DFT results

DFT-PBEsol gives SnSeN2S (space group I-4m2, No. 119) ([110] axis strained uniaxially by -1%) a lattice constant a of 3.547 Å, a lattice constant c of 12.21 Å, a density of 5.572 g/cm³, a mean distance to the nearest neighbour of 2.102 Å, a shortest distance from S to its first shell of neighbours of 2.489 Å and a longest distance from S to its first shell of neighbours of 2.526 Å.
DFT-PBEsol gives TiNbC2 (space group R-3m, No. 166) a formation energy of -0.81 eV/atom.
MACE-MPA-0 (machine-learned potential) predicts that CaTi3O6 (space group P4/mmm, No. 123) has a formation energy of -2.80 eV/atom.
DFT-PBEsol predicts that Al2CTe (space group R3m, No. 160) (+3% shear, axes [1-100] and [0001]) (remark: without LO-TO splitting) has a highest zone-center phonon of 684 cm-1.